Calculated properties

We ran HSE06 hybrid DFT on an O-site vacancy (VO) in rutile (titanium dioxide) (charge 0, spin 1, about C1 symmetry, nucleus: Ti with 6 O at 2.00 to 2.03 Å, with the most spin) (remark: not checked against measurements) and found that its ⁴⁷Ti quadrupolar coupling constant is 36.3 MHz and its ηQ is 0.05.
When gaseous GaMe2(iPr)⁺ (doublet, cation of: isopropyldimethylgallium) is calculated with ωB97X-D3(BJ), the ZPVE is 4.461 eV.
We ran transition-state theory on HSE06-D3(BJ)//r2SCAN+rVV10 on bis(2,4-dimethylpentadienyl)ruthenium adsorbed on a full inhibitor layer of acetic acid (bound by AcOH + NH2* → C2H3O2* + NH3; 4.3 per nm²) on amorphous Si3N4 with surface densities of 4.3 NH2 and 4.3 NH per nm² (1.16 nm² supercell) (remark: not checked against measurements; one patch of a glass that a learned potential made; the slab has a lower form; with estimated vibrations) and found that its Arrhenius activation energy for molecular desorption (250 °C) is 0.66 eV, its 150 °C rate constant for desorption as the intact molecule, as log10(k/s⁻¹) is 11.1 and its 250 °C rate constant for desorption as the intact molecule, as log10(k/s⁻¹) is 12.6.
We ran r2SCAN on r2SCAN+rVV10 geometries on a C atom (in a molecule with no bond to the surface; bonded to 2 O and C) of intact adsorbed acetic acid on α-cristobalite SiO2 (101) with a trimethylsiloxy grafting density of 2.4 nm⁻² and a surface OH density of 2.4 nm⁻² (θ = 0.61 nm⁻²) (remark: one of several forms of this termination; at best metastable, as a reacted form is lower; less sure, as electrons probably drifted into a level that the hole pulls down) and found that its Q_Bader of C (final state, incl. core-hole charge) is 0.50 e and its Bader electrons gained by the adsorbate upon core-hole creation (overestimates the charge transfer) is 0.14.
When Cu substituting for Si at the Σ13 (510)[001] symmetric tilt grain boundary in diamond-cubic Si (substituting for Si 1.7 Å from the boundary plane, charge 0, one solute atom per 1.51 nm²) is calculated with r2SCAN meta-GGA (remark: not checked against measurements), the ΔE_seg (bulk Si substitutional reference, negative = exothermic segregation) is -0.54 eV.
We ran dielectric-dependent r2SCAN hybrid on r2SCAN geometries on In on Ga's site at the threading screw (c-type) dislocation in GaN (space group P63mc) (Burgers vector [0001], line along [0001], lowest core structure found, one defect per 10.4 Å of line) (remark: the same calculation in r2SCAN missed its lab check in Si) and found that its defect–dislocation binding energy for q = 0, positive for attraction is 0.68 eV.
When the reaction Zr(py)* + 4 F* → Zr vacancy + ZrF4(py)(g) (py = pyridine) at a top Zr atom (originally bonded to 6 F) on (100) face of β-ZrF4 (1.54 nm² surface cell) is calculated with RPBE//r2SCAN+rVV10 (remark: not checked against measurements), the energy to desorb the etch product is 0.45 eV.
When the gas-phase ion-pair formation e⁻ + HfCp(NH2) → HfCp⁺ + NH2⁻ + e⁻ is calculated with PBE0-D3(BJ)//ωB97X-D3(BJ) (remark: not checked against measurements; a ground state's spin is unsure), the 0 K thermochemical limit for the reaction is 9.78 eV.